DFT results

crystal; space group; case; functional; remark; result
4H-PbI2; -; Bi_Pb center, 12.5% Bi; LDA; doubtful: the moment doesn't fit the electron count, so bands are partly filled on this k-mesh; "M_tot per cell 0.553 Bohr magnetons; maximum local spin moment 0.252 Bohr magnetons"
NbWRuCo5; Pmm2, #25; -; HSE12s; -; mean density of states in a window of roughly ±0.4 eV centred on EF 0.324 states/eV per atom
Ti2GaN (10-10); P63/mmc, #194; 7.7 Å film; PBEsol; -; mean density of states in a window of roughly ±0.2 eV centred on EF 0.749 states/eV per atom
LaY2ScIn4; R-3m, #166; -; LDA; doubtful: it includes the strain energy of another functional's geometry; E_form -0.5 eV per atom
Sb2S2Te; R3m, #160; Bi_Sb center (next to 3 S and 3 Te), 1 in 14; r2SCAN+D3(BJ); doubtful: the cells may differ in a second way, such as a distortion that only some of them made, so their differences needn't come from the stated change; "unit-cell parameter a 4.118 angstrom; c-axis length 28.75 angstrom; average distance from the dopant site to its 6 nearest neighbors 2.977 angstrom; relative variation of the volume per atom 5.154 %"
Pt4Sn; I4/m; -; r2SCAN; -; V/N 16 Å3/atom
InAlBSb3; Imm2; (010) surface, 4.2 Å film; HSE06; -; computed energy band gap 1.1 eV
Hf2Ni2Sn; P42/mnm; (100) surface, 3.5 Å film; HSE06; -; computed energy band gap 0.0 eV